Computed values

We ran r²SCAN on monoclinic Pt4Mg7Y3 [C2/m, no. 12] and found that its mean Bader charge (Y) is 1.67 e, its mean Bader charge (Mg) is 1.32 e and its mean Bader charge (Pt) is -3.55 e. When Ag3V4O12 [P1] is calculated with r²SCAN, the mean Bader charge (Ag) is 0.92 e, the mean Bader charge (V) is 2.29 e and the mean Bader charge (O) is -0.99 e. When triclinic Ni4Tl4LiO12 [P1, no. 1] is calculated with r2SCAN+U, the mean Bader charge (Li) is 0.86 e, the mean Bader charge (Tl) is 1.61 e, the mean Bader charge (Ni) is 1.42 e and the mean Bader charge (O) is -1.08 e. We ran r²SCAN on orthorhombic RhP2 [Pnnm, no. 58] and found that its mean Bader charge (Rh) is 0.00 e and its mean Bader charge (P) is 0.00 e. We ran r²SCAN on tetragonal AgPd5Ge [P4/mmm, no. 123] and found that its mean Bader charge (Pd) is -0.15 e, its mean Bader charge (Ag) is 0.15 e and its mean Bader charge (Ge) is 0.61 e. We ran r2SCAN+rVV10 on triclinic Au2BaTe2S6 [P-1, no. 2] and found that its mean Bader charge (Ba) is 1.53 e, its mean Bader charge (Au) is 0.15 e, its mean Bader charge (Te) is 1.22 e and its mean Bader charge (S) is -0.71 e. When orthorhombic ThLa2S5 [Pnma, no. 62] is calculated with r²SCAN, the mean Bader charge (La) is 1.94 e, the mean Bader charge (Th) is 2.37 e and the mean Bader charge (S) is -1.25 e. We ran r2SCAN+U on monoclinic CrMn2O4 [C2/c, no. 15] and found that its mean Bader charge (Mn) is 1.66 e, its mean Bader charge (Cr) is 1.86 e and its mean Bader charge (O) is -1.29 e.